DFT results

ordered In0.75Al0.125Ga0.125Te (#38) by DFT (LDA) (remark: doubtful: it includes the strain energy of another functional's geometry) => alloy formation enthalpy from the Cmcm parent compounds In3GaTe4 and In3AlTe4 0.014 meV/atom